| Compound | Symmetry | Method | Result |
|---|---|---|---|
| Ag<sub>3</sub>Ti<sub>2</sub>F<sub>14</sub> | P-1 | r2SCAN+U | ρ 3.52 g/cm3; formation energy with respect to competing phases 49 meV per atom; density of states at the Fermi level 0.05 per eV per atom |
| LiTaMoO<sub>6</sub> | P-42<sub>1</sub>m | r2SCAN meta-GGA | net magnetization 0.00 Bohr magnetons per atom |
| LaCdSbO | P4/nmm | r2SCAN meta-GGA | clamped-ion permittivity ε<sub>∞</sub> computed with the r2SCAN functional 10.28 |
| ZnTiN<sub>2</sub> | P6<sub>3</sub>mc | r2SCAN meta-GGA | ρ 5.53 g/cm3; formation energy with respect to competing phases 52 meV per atom; cohesive energy 4.95 eV per atom |